Computed values

Formula	Symmetry	System	Theory	Remark	Result
pyrite-type MnTe2	#205	neutral vacancy on the Te sublattice, Te-rich	r2SCAN+rVV10	-	formation energy 1.39 eV
(001)-oriented SrFe2P2 surface	#139	terminated by half a plane of Sr, with P beneath	DFT-r2SCAN	-	vacuum work function 1.48 eV
zinc-blende BN	-	pair made of B-site Be and a H interstitial defect	DFT-HSE06	-	(2-/0) defect level above the top of the valence band 4.99 eV; (2-/0) defect level below the bottom of the conduction band 0.80 eV
CaMg2As2	#164	Ca-site Pr	r2SCAN with HSE06 band edges	4f levels left out	(0/1+) defect level above the top of the valence band 1.61 eV; (0/1+) defect level below the bottom of the conduction band 0.30 eV